Compound; Space group; Functional; Result
Ac3O4At; P4/mmm, tetragonal; DFT (r2SCAN); "minimum Ac–O interatomic distance 2.39 angstrom; minimum Ac–At interatomic distance 3.96 angstrom"
C6H5ClN6; Pc, monoclinic; r²SCAN+rVV10; "minimum H–N interatomic distance 1.01 angstrom; minimum C–H interatomic distance 1.08 angstrom; minimum C–N interatomic distance 1.30 angstrom; nearest-neighbour N–N distance 1.36 angstrom; minimum C–Cl interatomic distance 1.75 angstrom"